defect complex of an oxygen vacancy and an added selenium atom near the a-Al2O3/a-InGaZnO4 heterointerface (0.2 Å deep in a-InGaZnO4, measured from interface 1) was studied in r²SCAN (remark: one site in one model; one charge is only metastable; the glass itself may hold the carrier; the passivant doesn't stay bonded at the defect; includes a wider rearrangement of the stack; an unsure charge correction; its depth differs with its charge; the same calculation in HSE06 missed its lab check), where its (+4/+3) charge transition level above the VBM of amorphous InGaZnO4 equals 2.26 eV.
defect complex of an oxygen vacancy and an added hydrogen atom near the a-SiO2/a-InGaZnO4 heterointerface (3.1 Å deep in a-InGaZnO4, measured from interface 2) was studied in HISS (remark: one site in one model; a metastable level in HSE06; the glass itself may hold the carrier; the passivant doesn't stay bonded at the defect; an unsure charge correction; its depth differs with its charge; the same calculation in HSE06 missed its lab check), where its (+3/+2) charge transition level above the VBM of amorphous InGaZnO4 equals 3.06 eV.